DFT results

Task: estimate the r2SCAN meta-GGA result for O4RuSi (P1).
Answer: max. atomic moment 1.04 μ_B, J_s 0.00 T and Fermi-level spin polarization magnitude 0.00 %

Task: estimate the r2SCAN+U+rVV10 result for NiSc2SbO6 (R3) (remark: the magnetic order is undecided).
Answer: max. atomic moment 1.69 μ_B, J_s 0.10 T and E(lowest non-FM order) − E(FM) -9 meV per magnetic atom

Q: What does r2SCAN+rVV10 give for SeSi (Cmcm)?
A: The net magnetization is 0.0 Bohr magnetons per atom.

Task: estimate the r2SCAN+rVV10 result for CoLa2S5Ti (Pmc2_1).
Answer: formation energy per atom -1.9 eV/atom